PBEsol gives Cs₂H₂SSe (Pm) (remark: without LO-TO splitting) a highest phonon wavenumber at q = 0 (without LO–TO splitting) of 2568 1/cm. PET-OMat-S (machine-learned potential) gives intermetallic PtNiCu₂ (I4/mmm) (remark: without LO-TO splitting) a highest phonon wavenumber at q = 0 (without LO–TO splitting) of 236 1/cm. PBEsol predicts that In3Al2N4As (R3m) (-3% biaxial strain in the (10-10) plane, other dimensions held) (remark: without LO-TO splitting) has a highest phonon wavenumber at q = 0 (without LO–TO splitting) of 767 1/cm. r²SCAN+D4 gives Al₅P₂As₃ (I4̄m2) (at 1.5 GPa) (remark: without LO-TO splitting) a highest phonon wavenumber at q = 0 (without LO–TO splitting) of 463 1/cm.